Computed values

crystal; symmetry; case; theory; cathodic limit vs. Na [V]; theoretical Na capacity of the first reduction plateau [mAh/g]; V_ox vs. Na [V]; Q_ox (first step, Na extraction) [mAh/g]
Na2CdS2; Pbcn, #60; metal: Na; r²SCAN+rVV10; 1.04; 241; 1.79; 40